{"compound": "gaseous Ti(allyl)Cl3⁻", "system": "doublet, anion of: (allyl)trichlorotitanium", "method": "ωB97X-D3(BJ)", "smallest Cl-Ti-allyl angle [degrees]": 103, "largest Cl-Ti-allyl angle [degrees]": 117}